First-principles data

| compound | symmetry | case | functional | remark | result | observed |
|---|---|---|---|---|---|---|
| ZrV5Ga2N2 | Amm2 | - | r²SCAN+SOC | - | energy of formation -0.78 eV per atom | - |
| Ti3C2Si | P63/mmc | - | PBEsol | - | resistivity at 300 K 15.5 μΩ cm | resistivity 22.2 μΩ cm (312 MAX phase, ceramic, 298 K) |
| Nb2CoPd3 | C2 | - | PET-OMat-S (machine-learned potential) | - | bulk modulus 175 GPa | - |
| HfCoNiSi3 | R3m | +1% biaxial strain in the (0001) plane | PET-OMAD-S (machine-learned potential) | - | energy relative to the unstrained cell 2.072 meV/atom; mean in-plane stress, positive in tension 2.282 GPa | - |
| Hg7S3SeTe3 | R3m | in the Cd7S3SeTe3 lattice | r2SCAN | - | mean distance to the nearest neighbour 2.646 Å; mean distance from the Hg site to its 4 nearest neighbours 2.693 Å | - |
| Rb3NbSeTe3 | R3m | - | PBEsol | - | volume 40.0 Å³ per atom | - |
| titanium tungsten germanide (TiWGe) | P-62m | - | PBEsol+DMFT | - | largest lasting moment of a d shell in the paramagnet 0.079 μB; largest instantaneous moment of a d shell 1.584 μB; mass enhancement of the quasiparticles 1.056 | - |
| Mg6SnAl intermetallic | P4/mmm | in the Mg6GaAl lattice | HSE06 | doubtful: the k-mesh, or the interpolation on it, may be too coarse | density of states within about 0.2 eV of the Fermi level 0.339 states/eV per atom | - |
| manganese lead silicide (Mn10PbSi) | C2/m | - | HSE12s | doubtful: it relaxed to a cell whose proportions differ from the given one's by over 8% | computed band gap 0.00 eV | - |
| GaAl3PSb3 | Cm | - | HSE12s | - | computed band gap 1.13 eV | - |
| potassium sodium zinc telluride (KNaZnTe2) | I-4m2 | - | LDA | - | elastic constant C33 44.11 GPa; elastic constant C44 4.25 GPa; Poisson's ratio (Hill average) 0.339; longitudinal speed of sound in a polycrystal 2.878 km/s; transverse speed of sound in a polycrystal 1.421 km/s; elastic Debye temperature 155.4 K | - |
| MgV2O6 | C2/m | - | HSE12s+SOC | - | computed smallest direct gap 4.854 eV | - |
| LaYCuZn intermetallic | F-43m | - | PBEsol | - | density 6.515 g/cm³; mean distance to the nearest neighbour 3.091 Å; lattice constant a 7.138 Å; mean distance from the Cu site to its 8 nearest neighbours 3.091 Å | - |
| AuCuZn4 intermetallic | C2/m | - | r2SCAN | - | density of states within about 0.2 eV of the Fermi level 0.220 states/eV per atom; Drude plasma energy (mean over directions) 8.564 eV; resistivity times mean free path, ρλ (mean over directions) 9.264 10⁻¹⁶ Ω m² | - |
| ordered Ba0.75Ca0.25Se | P4/mmm | -3% axial strain in the [110] direction | r2SCAN | - | volume 33.7 Å³ per atom | - |
| thallium niobium oxide (TlNbO4) | Pnc2 | - | AK13 | - | hole mass (harmonic mean over directions) 2.085 m_e | - |